Calculated properties

PET-OMAD-S (machine-learned potential) predicts that ZnTe in F-43m (+0.75% shear strain between [110] and [001]) has an E(ε) − E(0) of 0.142 meV atom⁻¹ and a shear stress of 0.228 GPa.

PET-OMat-S (machine-learned potential) predicts that CsOsF6 in R-3 (-3% uniaxial strain along [1-100]) has an E(ε) − E(0) of 0.301 meV atom⁻¹ and a σ (uniaxial, tension positive) of -0.338 GPa.

DFT-r2SCAN gives Al3PAs2 in I-4m2 (+0.8% biaxial strain in the (110) plane) an E(ε) − E(0) of 1.089 meV atom⁻¹ and a half-trace of the in-plane stress tensor (compression negative) of 0.987 GPa.

GFN1-xTB (tight binding) gives tetragonal Si<sub>7</sub>C in P-4m2 (+1% biaxial strain parallel to (001)) an E(ε) − E(0) of 1.827 meV atom⁻¹ and a half-trace of the in-plane stress tensor (compression negative) of 1.608 GPa.

r2SCAN+D3(BJ)-ATM gives tetragonal MgAg<sub>2</sub>GeSe<sub>4</sub> in I-4 (ε_[100] = +0.8%, uniaxial) an E(ε) − E(0) of 0.129 meV atom⁻¹ and a σ (uniaxial, tension positive) of 0.206 GPa.

rVV10 gives InGa5Te3Se3 in Cm (+2% uniaxial strain along [010], other dimensions held) an E(ε) − E(0) of 2.481 meV atom⁻¹ and a σ (uniaxial, tension positive) of 1.323 GPa.

DFT-r2SCAN gives rhombohedral ordered Cd<sub>0.75</sub>Zn<sub>0.25</sub>S<sub>0.25</sub>Te<sub>0.75</sub> in R3m (-1.5% biaxial strain parallel to (11-20)) an E(ε) − E(0) of 3.385 meV atom⁻¹ and a half-trace of the in-plane stress tensor (compression negative) of -1.172 GPa.

DFT-r2SCAN gives monoclinic Ba<sub>2</sub>Sn<sub>3</sub>O<sub>8</sub> in C2/m (+0.75% biaxial strain parallel to (001)) an E(ε) − E(0) of 0.740 meV atom⁻¹ and a half-trace of the in-plane stress tensor (compression negative) of 0.968 GPa.